Simulation summary

trigonal B2NP (P3m1, trigonal), (10-10)-plane biaxial strain: +1% / N12 (remark: without LO-TO splitting) / highest phonon wavenumber at q = 0 (without LO–TO splitting): 940 cm⁻¹
monoclinic Mg6Ti2NbPb3 (C2/m, monoclinic) / r2SCAN+rVV10 / average volume per atom: 20 Å³/atom
MgLu2HfO6 (R-3) / MACE-MPA-0 (machine-learned potential) / K0: 112 GPa
Ba2LiMgAu4Zn4 (C2/m) / hybrid DFT (HSE06) / density of states N(E) averaged over approximately EF ± 0.4 eV: 0.384 states/eV per atom